Simulation summary

At the PBEsol ΔSCF on r²SCAN+rVV10 geometries level, a surface Zn atom (bonded to 3 O, and to N of the adsorbate; 1.1 Å below the adsorbate-free surface's top heavy atom; one of 2 alike) beside intact adsorbed Hf(NMe2)4 on ZnO(0001) (wurtzite, hydroxylated, 5.6 bridging OH/nm²) (coverage 0.92 per nm²) (remark: its lab check passed, but had no case like this; the slab has an unscreened polarization field; the slab's own field lowers the top's lines by roughly 0.2 eV against the substrate's; a bond of the surface opens) shows a Zn 2p3/2 relative binding energy (substrate line set to zero) of 0.01 eV.